Crystal	Symmetry	Method	Remark	Result
Cu<sub>2</sub>Pd<sub>5</sub>Cr	I4/mmm	MACE-MPA-0 (machine-learned potential)	not the ground state	elastic stiffness constant C<sub>44</sub> 91.17 GPa; VRH Poisson's ratio 0.335; speed of sound (longitudinal, polycrystalline) 4.604 km/s; polycrystalline transverse sound velocity 2.296 km/s; Debye temperature Θ<sub>D</sub> from the average sound velocity 314.9 K
Al<sub>2</sub>CoSr	P2<sub>1</sub>/m	optB88-vdW	-	near-Fermi-level density of states (DOS, window half-width ≈ 0.4 eV) 0.728 states/eV per atom